Calculated properties

[B3LYP-D4/C-PCM] the second transition state in the aqueous oxidation of the Si-H bond of SiF3-H by H2O2 with NH3, 3 further explicit waters, etchant at 1 mol/L, its parts already together, multistep oxidation; at this point: Si-O forms: r(Si–H_leaving) = 1.475 Å, imaginary frequency (absolute value) = 56 cm⁻¹, silicon–oxygen separation along the forming bond = 2.751 Å, bond angle between the attacking and departing groups = 75 degrees
[ωB97X-D3(BJ)] SiHI2OCH3 + CH3OH → SiI2(OCH3)2 + H2 protolysis transition state in the gas phase, singlet path: breaking silicon–hydrogen bond distance = 1.70 Å, Mayer bond order (MBO) of the Si–H bond being broken = 0.54, breaking hydrogen–oxygen bond distance = 1.16 Å, Mayer bond order (MBO) of the H–O bond being broken = 0.45, interatomic distance R(Si-O) of the incipient bond = 1.77 Å, Mayer bond order of the developing silicon–oxygen bond = 0.83
[B3LYP-D4/C-PCM] intermediate in the aqueous oxidation of the Si-H bond of SiH(GeH3)(OH)-H (a cluster model of SiGe) by HO2⁻, 3 further explicit waters, etchant at 1 mol/L, multistep oxidation; at this point: adduct: r(Si–H_leaving) = 1.493 Å
[ωB97X-D3(BJ)] precursor complex in the gas-phase ligand metathesis of SiH2I2 with Al(CH3)2Cl giving SiHClI2 and AlH(CH3)2, singlet: Si-H internuclear distance for the bond broken in going from reactants to products = 1.47 Å, Mayer bond order of the reaction's scissile Si–H bond = 0.94, Al-Cl internuclear distance for the bond broken in going from reactants to products = 2.15 Å, Mayer bond order of the reaction's scissile Al–Cl bond = 1.00, Si–Cl distance (bond formed in the reaction) = 3.29 Å, Mayer bond order for the silicon–chlorine bond established in the course of the reaction = 0.08
[B3LYP-D4/C-PCM] the third transition state in the aqueous oxidation of the Si-H bond of Si(SiH3)2(OH)-H (a cluster model of silicon) by peracetic acid with HF, 3 further explicit waters, etchant at 1 mol/L, its parts already together, multistep oxidation; at this point: H-O forms, Si-H breaks, O-O breaks and 3 H transfers: r(Si–H_leaving) = 1.591 Å, imaginary frequency (absolute value) = 575 cm⁻¹
[ωB97X-D3(BJ)] the gas-phase insertion SiH3N(CH3)2 + SiHCl → CH3N(CH3)SiH2SiH2Cl: internuclear separation of the reacting Si–H bond in the first reactant = 1.49 Å, Mayer bond order of the first reactant's reacting silicon–hydrogen bond = 0.95, Hirshfeld charge of Si in the first reactant = 0.34 e
[B3LYP-D4/C-PCM] the intermediate in the aqueous oxidation of the Si-H bond of Si(SiH3)3-H (a cluster model of silicon) by HO2⁻, 1 further explicit water, etchant at 1 mol/L, multistep oxidation; at this point: adduct: r(Si–H_leaving) = 1.590 Å, Si-O bond length (entering group) = 1.926 Å, angle θ between the newly formed bond and the bond to the leaving group (LG) = 174 degrees
[ωB97X-D3(BJ)] the gas-phase abstraction SiH2I2 + Br → SiHI2 + HBr: internuclear separation of the reacting Si–H bond in the first reactant = 1.48 Å, Mayer bond order of the first reactant's reacting silicon–hydrogen bond = 0.94, Hirshfeld charge of Si in the first reactant = 0.24 e